formula; space group; case; method; remark; result
galena (PbS); Fm-3m; interstitial C; r2SCAN+rVV10 with HSE06 band edges; "a lower state may be missing; this method missed its lab check on levels"; "zero-phonon line for electron capture in charge state +1 0.55 eV; relaxation energy for electron capture in charge state +1 0.18 eV; average phonon energy for electron capture in charge state +1 37 meV; configuration-coordinate crossing-point barrier for electron capture by the +1 charge state 0.19 eV; FWHM at 300 K of the luminescence from electron capture by a centre of charge +1 0.25 eV"
GaAl7N8; No. 8; Ar at an interstitial site, an ordered alloy; HSE; "the carriers may be the host's own; a lower state may be missing; a charge may not be stable; this method missed its lab check on levels"; "zero-phonon line for electron capture in charge state +1 4.01 eV; relaxation energy for electron capture in charge state +1 1.18 eV; average phonon energy for electron capture in charge state +1 80 meV; lower limit on the Huang–Rhys factor for electron capture by a center of charge +1 14.8; configuration-coordinate crossing-point barrier for electron capture by the +1 charge state 1.69 eV; vertical emission energy for radiative electron capture by the +1 state 2.83 eV"
zincblende CdTe; No. 216; Ru substituting for Cd; r2SCAN+rVV10 with HSE06 band edges; -; "zero-phonon line for electron capture in charge state +1 0.86 eV; relaxation energy for electron capture in charge state +1 0.23 eV; average phonon energy for electron capture in charge state +1 14 meV; lower limit on the Huang–Rhys factor for electron capture by a center of charge +1 16.2; configuration-coordinate crossing-point barrier for electron capture by the +1 charge state 0.45 eV; FWHM at 300 K of the luminescence from electron capture by a centre of charge +1 0.26 eV"
HfZrO4; No. 65; Mn at an interstitial site; r2SCAN with HSE06 band edges; a lower state may be missing; "zero-phonon transition energy for hole capture by the q = +2 defect 2.84 eV; lattice relaxation energy for hole capture by the +2 charge state 1.16 eV; average phonon energy ⟨ħω⟩ for hole trapping at a defect of charge +2 66 meV; lower limit of the Huang-Rhys parameter for hole capture at q = +2 17.4; classical hole capture barrier from the configuration coordinate diagram (initial charge +2) 0.61 eV; emission bandwidth at 300 K for hole capture by a center of charge +2 0.70 eV"
Al2SbAs; P-4m2; P on Al's site, an ordered alloy; r2SCAN+rVV10 with HSE06 band edges; -; "zero-phonon transition energy for hole capture by the q = 0 defect 0.71 eV; lattice relaxation energy for hole capture by the 0 charge state 0.16 eV; average phonon energy ⟨ħω⟩ for hole trapping at a defect of charge 0 29 meV; lower limit of the Huang-Rhys parameter for hole capture at q = 0 5.4; classical hole capture barrier from the configuration coordinate diagram (initial charge 0) 0.49 eV; emission bandwidth at 300 K for hole capture by a center of charge 0 0.22 eV"
GaAl3P4; P-43m; C on Al's site, an ordered alloy; r2SCAN with HSE06 band edges; "a charge may not be stable; this method missed its lab check on levels"; "zero-phonon transition energy for hole capture by the q = 0 defect 1.62 eV; lattice relaxation energy for hole capture by the 0 charge state 0.74 eV; average phonon energy ⟨ħω⟩ for hole trapping at a defect of charge 0 23 meV; lower limit of the Huang-Rhys parameter for hole capture at q = 0 32.0; classical hole capture barrier from the configuration coordinate diagram (initial charge 0) 0.26 eV; emission bandwidth at 300 K for hole capture by a center of charge 0 0.48 eV"
MgZnO2; No. 26; Co at an interstitial site, an ordered alloy; DD-RSH-CAM; "a lower state may be missing; this method missed its lab check on levels"; "zero-phonon line for electron capture in charge state +3 4.73 eV; relaxation energy for electron capture in charge state +3 1.18 eV; vertical emission energy for radiative electron capture by the +3 state 3.55 eV; FWHM at 300 K of the luminescence from electron capture by a centre of charge +3 0.73 eV"
InAl3P4; No. 215; Br substituting for P, an ordered alloy; r2SCAN with HSE06 band edges; -; "zero-phonon transition energy for hole capture by the q = 0 defect 1.95 eV; lattice relaxation energy for hole capture by the 0 charge state 1.24 eV; average phonon energy ⟨ħω⟩ for hole trapping at a defect of charge 0 18 meV; lower limit of the Huang-Rhys parameter for hole capture at q = 0 68.0; classical hole capture barrier from the configuration coordinate diagram (initial charge 0) 0.10 eV; emission bandwidth at 300 K for hole capture by a center of charge 0 0.61 eV"
γ-InSe; No. 160; C at an interstitial site; HSE; "a lower state may be missing; this method missed its lab check on levels"; "zero-phonon transition energy for hole capture by the q = -1 defect 0.61 eV; lattice relaxation energy for hole capture by the -1 charge state 0.30 eV"
Al8SbAs7; No. 216; N at an interstitial site, an ordered alloy; DD-RSH-CAM; "a lower state may be missing; a charge may not be stable; this method missed its lab check on levels"; "zero-phonon transition energy for hole capture by the q = -1 defect 1.24 eV; lattice relaxation energy for hole capture by the -1 charge state 0.40 eV; average phonon energy ⟨ħω⟩ for hole trapping at a defect of charge -1 38 meV; lower limit of the Huang-Rhys parameter for hole capture at q = -1 10.5; classical hole capture barrier from the configuration coordinate diagram (initial charge -1) 0.44 eV; PL peak position for radiative hole capture by the -1 charge state 0.84 eV"
α-As2Te3; -; Pd at an interstitial site; HSE; "a lower state may be missing; a charge may not be stable; this method missed its lab check on levels"; "zero-phonon line for electron capture in charge state +1 0.57 eV; relaxation energy for electron capture in charge state +1 0.09 eV; vertical emission energy for radiative electron capture by the +1 state 0.48 eV; FWHM at 300 K of the luminescence from electron capture by a centre of charge +1 0.16 eV"
ZrSiO4; No. 141; Zn substituting for Si; HSE; -; "zero-phonon line for electron capture in charge state -1 5.00 eV; relaxation energy for electron capture in charge state -1 1.31 eV; average phonon energy for electron capture in charge state -1 57 meV; lower limit on the Huang–Rhys factor for electron capture by a center of charge -1 23.0; configuration-coordinate crossing-point barrier for electron capture by the -1 charge state 2.61 eV; vertical emission energy for radiative electron capture by the -1 state 3.69 eV"
hexagonal MoTe2; -; Sr substituting for Mo; r2SCAN+rVV10 with HSE06 band edges; not converged with the cell's size; "zero-phonon line for electron capture in charge state 0 0.79 eV; relaxation energy for electron capture in charge state 0 0.06 eV; FWHM at 300 K of the luminescence from electron capture by a centre of charge 0 0.13 eV"
Al4Sb3As; No. 215; B substituting for Sb, an ordered alloy; HSE; not converged with the cell's size; "zero-phonon line for electron capture in charge state -1 1.09 eV; relaxation energy for electron capture in charge state -1 0.30 eV; average phonon energy for electron capture in charge state -1 33 meV; lower limit on the Huang–Rhys factor for electron capture by a center of charge -1 9.1; configuration-coordinate crossing-point barrier for electron capture by the -1 charge state 0.52 eV; vertical emission energy for radiative electron capture by the -1 state 0.79 eV"
YAl3N4; Cm; Sr on Y's site, an ordered alloy; r2SCAN with HSE06 band edges + a polaron self-interaction correction; this method missed its lab check on levels; "zero-phonon line for electron capture in charge state 0 2.53 eV; relaxation energy for electron capture in charge state 0 0.70 eV; average phonon energy for electron capture in charge state 0 65 meV; lower limit on the Huang–Rhys factor for electron capture by a center of charge 0 10.6; configuration-coordinate crossing-point barrier for electron capture by the 0 charge state 1.20 eV; FWHM at 300 K of the luminescence from electron capture by a centre of charge 0 0.54 eV"
diamond cubic Si; -; substitutional Fe dopant; r2SCAN with HSE06 band edges; "a lower state may be missing; this method missed its lab check on levels"; zero-phonon line for electron capture in charge state +1 0.84 eV